Calculated properties

| Compound | Space group | Method | Result |
|---|---|---|---|
| NaScS2 | R-3m, no. 166 | evGW0@r2SCAN | calculated band gap 3.75 eV |
| RbK4AuSb2 | R-3m, no. 166 | PBEsol+D3 | hole mass (harmonic mean over directions) 0.697 m_e |